Within PET-OMat-S (machine-learned potential), Y₈Si₅C in I4̄ is found to have a formation energy of -0.62 eV per atom.
InB₄NAs₄ in R3m was studied in r2SCAN meta-GGA, where its formation energy equals -0.13 eV per atom.
Within r2SCAN meta-GGA, ScSbGa2O6 in Pcc2 is found to have a formation energy of -2.26 eV per atom.
As measured, Cu2In (η, P63/mmc) has a formation enthalpy of -24 kJ/mol. Cu2In in Cmcm was studied in r2SCAN+SOC, where its formation energy equals 0.01 eV per atom.
Within AM05, Mo₂InC in R3m is found to have a formation energy of -0.07 eV per atom.
Ga₂Al₂PSb₃ in Fmm2 was studied in MS2, where its formation energy equals -0.26 eV per atom.
AgZr6Sn in P-6m2 was studied in GGA-PBEsol, where its formation energy equals -0.22 eV per atom.
SrMgSi₃ in I4̄m2 was studied in HSE06 hybrid DFT (remark: doubtful: it includes the strain energy of another functional's geometry), where its formation energy equals -0.10 eV per atom.
AuSi₂P₃ in Imm2 was studied in r2SCAN meta-GGA, where its formation energy equals -0.18 eV per atom.
CaPd₂P₄ in I4/mmm was studied in PET-MAD-S 1.6 (machine-learned potential), where its formation energy equals -0.62 eV per atom.
NbNiAg in P6₃/mmc was studied in RPA@r2SCAN, where its formation energy equals 0.10 eV per atom.
Bi₃SbTe₄Br₄ in Cm was studied in r2SCAN+D4 (remark: doubtful: it includes the strain energy of another functional's geometry), where its formation energy equals -0.58 eV per atom.
Within PBEsol+D3(BJ), BaSn2 in Fd-3m is found to have a formation energy of -0.71 eV per atom.
Ba₂SrCu₆Ga₃ in C2/m was studied in HSE06 hybrid DFT, where its formation energy equals -0.25 eV per atom.
Within PET-OMat-S (machine-learned potential), Sn₃Ge₃Si₂ in Pmm2 is found to have a formation energy of 0.11 eV per atom.
Hf₂GaN in R3m was studied in MACE-MPA-0 (machine-learned potential), where its formation energy equals -1.13 eV per atom.